DFT results

Q: What does ωB97M-V//PBE0-D3(BJ) give for the gas-phase reaction Sn(NMe2)2 → SnH(NMe2) + MeN=CH2 (remark: not checked against measurements)?
A: The ΔrH(298 K) is 124.5 kJ/mol, the G(products) − G(reactants) at 298 K and 1 bar is 74 kJ/mol, the G(products) − G(reactants) at 500 K and 1 bar is 38 kJ/mol and the G(products) − G(reactants) at 700 K and 1 bar is 2 kJ/mol.

Q: What does r²SCAN ΔSCF on r²SCAN+rVV10 geometries give for an N atom (bonded to 2 H and C, and to Al of the surface) of intact adsorbed aniline on a-Al$_2$O$_3$ with F coverage of 7.2 nm⁻² (adsorption density 0.90 nm⁻²) (remark: not checked against measurements; one small patch, and a learned potential made the glass; the surface is metastable, as it has a lower form; a bond of the surface opens)?
A: The N 1s photoemission binding-energy shift ΔE$_b$ from the N site bonded to 2 H and C in an isolated aniline molecule is 1.97 eV, the initial-state part of the N 1s shift (relative to N bonded to 2 H and C in gaseous aniline) is 2.76 eV and the final-state (screening) part of the N 1s shift (relative to N bonded to 2 H and C in gaseous aniline) is -0.79 eV.

Task: estimate the ωB97M-V//ωB97X-D3(BJ) result for the gas-phase dissociation B(tBu)Cl2 → B(tBu)Cl + Cl (remark: not checked against measurements).
Answer: energy required to break the bond at T = 0 K 5.31 eV

Q: What does harmonic transition-state theory on rev-vdW-DF2 give for the reaction NiI* → Ni* + I* on Ni-terminated δ-Ni2Si(100) (axes b < a < c) (remark: this method missed its lab check on barriers; no saddle was found on the path)?
A: The decadic logarithm of the forward rate coefficient in s⁻¹ at 200 °C is 6.2, the decadic logarithm of the forward rate coefficient in s⁻¹ at 300 °C is 7.5, the decadic logarithm of the forward rate coefficient in s⁻¹ at 400 °C is 8.5 and the common logarithm of the rate constant of the back reaction in s⁻¹ per site, at 300 °C and unit coverages is 9.6.

Q: What does HSE06 on r²SCAN geometries give for a Zn atom (neighbours O at 1.87, 1.97, 2.07 and 2.20 Å; nearest metal Zn at 2.70 Å; 2.6 Å from the defect) at an O vacancy (charge +2; the missing O was bonded to 1 In and 3 Zn; nearest metals Zn at 1.7 Å, In at 2.0 Å, Zn at 2.6 Å, Zn at 3.1 Å and Zn at 3.2 Å) in amorphous indium zinc oxide with an atomic In:Zn ratio of 1:3 (remark: such values missed their lab check; a learned potential made the glass)?
A: The electric quadrupole interaction constant C_Q(⁶⁷Zn) is 35.6 MHz and the EFG asymmetry parameter η is 0.69.

Task: estimate the B3LYP-D4/C-PCM with no outer waters result for [Ge(OH)$_6$]²⁻(aq) (geometry: octahedral, multiplicity: 1).
Answer: r(Ge-OH) 1.924 Å

Q: What does HSE06 on r²SCAN+rVV10 geometries give for w-Al$_{0.75}$Sc$_{0.25}$N:La with La at 8.33% of cation sites ((0001) thin film, -2% epitaxial strain, one Al$_{32}$Sc$_{12}$La$_4$N$_{48}$ SQS supercell, lowest unconstrained path found for ferroelectric switching of 48 f.u.) (remark: not checked against measurements)?
A: The polarization switching barrier is 58.6 meV per formula unit.

Task: estimate the r²SCAN result for shear displacement of 1/2[1$\bar{1}$0] across the (111) slip plane in zinc sulfide (ZnS) (F$\bar{4}$3m) (shuffle-set slip, ε$_{zz}$ = +3% (z along the slip-plane normal), with the work term for the corresponding constant stress) (remark: not checked against measurements).
Answer: unstable stacking fault energy γ$_{usf}$ with in-plane relaxation also allowed 877 mJ/m² and u$_{max}$/u$_{slip}$ on the γ-line, relaxed both normal to the plane and sideways 0.5

Q: What does GGA-PBEsol give for Ta_6/CH$_3$–Si(111) (one CH$_3$ on each top-layer Si atom) (most favorable adsorption geometry found, cluster unreacted with the surface) (remark: the same calculation in r2SCAN+rVV10 missed its lab check; may include a change of the surface itself; rests on an intact structure that is metastable against reacting with the surface)?
A: The energy per atom to break the cluster up completely into isolated adatoms on the surface is 5.36 eV and the energy cost of splitting off one atom as an isolated adatom is 6.53 eV.

Task: estimate the PBE0-D3(BJ) result for the gas-phase reaction SnH3(NCO) → SnH3 + NCO (remark: not checked against measurements).
Answer: BDE_298 373.3 kJ/mol and ΔS$_{rxn}$ at 298 K and 1 bar 142 J/(mol K)

Q: What does harmonic transition-state theory on rev-vdW-DF2 give for the reaction AlH3(N(CH3)3)* → AlH3* + N(CH3)3* on Al-terminated RuAl(100) precovered with 1.9 tmm per nm² (1.07 nm² cell, tmm: trimethylenemethane) (remark: this method missed its lab check on clean surfaces' barriers; no saddle was found on the path; may be too fast, as any rise to the separated fragments isn't counted)?
A: The decadic logarithm of the forward rate coefficient in s⁻¹ at 200 °C is 5.6, the decadic logarithm of the forward rate coefficient in s⁻¹ at 300 °C is 7.3, the decadic logarithm of the forward rate coefficient in s⁻¹ at 400 °C is 8.5 and the log10 of the reactive sticking coefficient at 300 °C, neglecting site blocking by the layer is 0.0.

Q: What does rev-vdW-DF2//r²SCAN+rVV10 give for the reaction [C2H3O2]* + AlMe3 → Me* + [C2H3O2]AlMe2* (AlMe3 = trimethylaluminium) at a full inhibitor layer of acetic acid (bound by AcOH → C2H3O2* + ½ H2; 7.4 per nm²) on bare (110) face of tungsten (supercell area of 1.48 nm²) (remark: not checked against measurements; the top may be a constrained point on the way into the layer)?
A: The ΔE‡ relative to the separated reactants is 1.62 eV.

Q: What does ωB97M-V/SMD//B3LYP-D4 give for GeF$_3$-OSiH$_3$(aq) (initial state, bond at the dash not yet attacked)?
A: The Wiberg bond index (WBI) for the Ge-O bond to the departing group is 0.84, the IAO-derived charge of the germanium center is 2.02 e, the IAO partial charge of the leaving oxygen atom is -0.96 e, the HOMO energy is -11.605 eV and the LUMO level (possibly a diffuse orbital) is 0.129 eV.

Task: estimate the transition-state theory on r²SCAN+rVV10 (no better than guessing on published processes) result for the initial uptake of bis(tert-butylimido)bis(dimethylamido)molybdenum after the inhibitor pyridine (100 Pa; a full layer wherever it stays) on clean molybdenum (110) versus OH-terminated amorphous SiO$_2$ (4.1 OH/nm²) (10 Pa precursor partial pressure) (remark: this method missed its lab check on sticking probabilities; first steps on ideal surfaces, not a film's selectivity; one patch of a glass that a learned potential made; the slab has a lower form; this approach missed its lab check on selectivity; uptake on Mo(110) may be too low; uptake on SiO2 may be too high).
Answer: decadic logarithm of the uptake rate ratio r(Mo(110))/r(SiO$_2$) at 150 °C -55.7, decadic logarithm of the uptake rate ratio r(Mo(110))/r(SiO$_2$) at 250 °C -47.2 and decadic logarithm of the uptake rate ratio r(Mo(110))/r(SiO$_2$) at 350 °C -41.4

Q: What does HSE06 on r²SCAN geometries give for an In atom (neighbours O at 2.09, 2.14 and 2.31 Å; nearest metal Ga at 3.15 Å; 3.17 Å from the defect) with the most spin in its sphere at an O vacancy holding one H (charge 0; as H on metal; the missing O was bonded to 2 In and 1 Ga; nearest metals Ga at 1.6 Å, In at 2.3 Å, In at 3.2 Å, Ga at 3.3 Å and In at 3.6 Å) in low-density a-InGaZnO$_4$ model with ρ = 4.75 g·cm⁻³ (remark: not checked against measurements; a learned potential made the glass; this method's Ga and In couplings were 30 to 70% too small in two measured radicals; the isotropic part lacks core polarization; this form is never the stable one in HSE06)?
A: The a$_{iso}$(¹¹⁵In) is 8192 MHz, the ¹¹⁵In A-tensor principal value (smallest by absolute value) is 8123 MHz, the principal hyperfine parameter A$_{ii}$ of ¹¹⁵In (second largest in magnitude) is 8125 MHz and the ¹¹⁵In HFCC (largest-magnitude principal component) is 8329 MHz.

Q: What does r²SCAN+rVV10 give for wurtzite GaN with As on 2.08% of the anion sites (stress-free, Ga48N47As cell, single domain)?
A: The clamped-ion term e33^(0) is -0.87 C m⁻², the internal-strain part of the piezoelectric stress constant e33 is 1.62 C m⁻² and the unrelaxed-ion elastic constant C33 is 455 GPa.

Task: estimate the LAK on r²SCAN geometries result for an O atom (bonded to 3 Ga; 2.56 Å from the defect) at an O vacancy holding two H (charge +2; as one H on metal and a hydroxyl; the missing O was bonded to 3 Ga; nearest metals Ga at 1.8 Å, Ga at 1.9 Å, Ga at 2.2 Å, Ga at 2.8 Å and Ga at 2.9 Å) in amorphous-phase Ga$_2$O$_3$ (remark: such values missed their lab check; a learned potential made the glass).
Answer: electric quadrupole coupling constant C_Q of the O-17 nucleus 4.50 MHz

Task: estimate the harmonic transition-state theory on optB88-vdW//rev-vdW-DF2 result for the reaction CH3CH2CH3* → CH3CHCH3* + H* on Ni/Si-terminated NiSi(111) (remark: the same calculation in rev-vdW-DF2 missed its lab check on barriers).
Answer: decadic logarithm of the forward rate coefficient in s⁻¹ at 200 °C 0.1, decadic logarithm of the forward rate coefficient in s⁻¹ at 300 °C 2.2, decadic logarithm of the forward rate coefficient in s⁻¹ at 400 °C 3.6, common logarithm of the rate constant of the back reaction in s⁻¹ per site, at 300 °C and unit coverages -4.5 and reactive sticking coefficient at 300 °C (log10) -9.4

Q: What does LAK on r²SCAN geometries give for an H atom (neighbours Zn at 1.70 Å (which has 4 O), In at 2.02 Å (5 O); nearest O at 2.28 and 2.49 Å) with the most spin in its sphere at interstitial H (charge 0; as H on metal; nearest metals Zn at 1.7 Å, In at 2.0 Å, Zn at 2.8 Å, Zn at 2.9 Å and Zn at 3.0 Å) in amorphous In-Ga-Zn-O (In:Ga:Zn = 2:1:3) (remark: a learned potential made the glass; the structure isn't a minimum in HSE06; this form is never the stable one in HSE06)?
A: The A$_{iso}$(¹H) is 672 MHz, the smallest-magnitude principal value of the ¹H hyperfine tensor is 670 MHz, the ¹H A-tensor principal value (middle by absolute value) is 671 MHz and the principal value of A(¹H) with the largest magnitude is 676 MHz.

Q: What does RPBE//rev-vdW-DF2 give for the reaction Ru(PhEt)(chd)* → Ru(cyclo[C(CHCH3)CHCHCHCHCH])(chd)* + H* on Ru(0001) precovered with 7.5 O per nm² (1.59 nm² cell, PhEt: ethylbenzene, chd: 1,3-cyclohexadiene) (remark: any barrier to entering the layer is left out)?
A: The E$_{TS}$ relative to the gas-phase reactant is 1.51 eV.

Q: What does HSE06 (partly with r²SCAN force constants) + T-matrix and Boltzmann transport give for H on As's site in zinc-blende GaAs (F-43m) (charge -2, H relaxed off the site, like an interstitial beside a vacancy, no free-carrier scattering, 1e20 defects/cm³) (remark: the same calculation in r2SCAN missed its lab check on dopants that give free carriers; the defect's scattering is probably a little low; from a small supercell, whose images affect the defect strongly; rough, as an atom is too loosely held to be harmonic)?
A: The mean inverse phonon lifetime at 0.5 THz from defect-induced force-constant changes alone is 520 ns⁻¹, the mean inverse phonon lifetime at 1 THz from defect-induced force-constant changes alone is 17 ns⁻¹, the mean inverse phonon lifetime at 1.5 THz from defect-induced force-constant changes alone is 91 ns⁻¹, the mean inverse phonon lifetime at 2 THz from defect-induced force-constant changes alone is 83 ns⁻¹, the mean inverse phonon lifetime at 3 THz from defect-induced force-constant changes alone is 100 ns⁻¹ and the mean inverse phonon lifetime at 4 THz from defect-induced force-constant changes alone is 170 ns⁻¹.

Q: What does r²SCAN+rVV10 give for Sc,F-codoped polar orthorhombic ZrO$_2$ (Pca2₁) with Sc on 3.12% of cation sites and F on 1.56% of anion sites (fully relaxed, one Zr$_{31}$ScO$_{63}$F SQS, uniform switching through the tetragonal P4_2/nmc structure)?
A: The mean anion shift relative to the cation sublattice is 0.571 Å and the effective charge per anion over the polarisation reversal path is -1.93 e.

Task: estimate the PBE0-D3(BJ)//ωB97X-D3(BJ) result for the gas-phase dissociative electron attachment e⁻ + Cu(allyl)2 → Cu(allyl) + allyl⁻ (remark: not checked against measurements).
Answer: thermodynamic energy threshold E$_{thr}$ at 0 K 1.09 eV

Q: What does r²SCAN+rVV10 give for a hexagonal wurtzite Al$_{0.67}$Sc$_{0.33}$N(0001) slab between the N-terminated (111) surfaces of two VN electrodes shorted together (thickness 8 cation layers, zigzag-chain ordering of the minority cation, B1-VN strained to the film's in-plane lattice, single domain, abrupt interfaces, P pointing from the first layer to the last) (remark: not checked against measurements; an electrode reconstructed)?
A: The N(E$_F$) in cation plane 7 is 0.0020 per eV per cation and the N(E$_F$) in cation plane 8 is 0.0080 per eV per cation.